First-principles data

Calculations on Ga4InMgO8 (F-43m, cubic) with MACE-MPA-0 (machine-learned potential) (remark: without LO-TO splitting) yield a top zone-centre optical mode of 605 cm-1.
Calculations on GaZn2Ti (P4/mmm, tetragonal) (lattice parameters set to VZn2Ga values) with DFT (PBEsol) (remark: without LO-TO splitting) yield a top zone-centre optical mode of 316 cm-1.
With r2SCAN+rVV10, we obtain for ordered Hf0.2Zr0.8Se2 (P-3m1, trigonal) (ε_[11-20] = +3%, uniaxial) (remark: without LO-TO splitting) a top zone-centre optical mode of 259 cm-1.
Calculations on SnLaAl (P4/nmm, tetragonal) with DFT (PBEsol) (remark: without LO-TO splitting) yield a top zone-centre optical mode of 242 cm-1.